Within HSE03, O6Sr2TiZr (space group I4/m, no. 87) (remark: doubtful: it includes the strain energy of another functional's geometry) is found to have an excess enthalpy over a mechanical mixture of I4/mcm SrTiO3 and I4/mcm SrZrO3 of 7.777 meV per atom.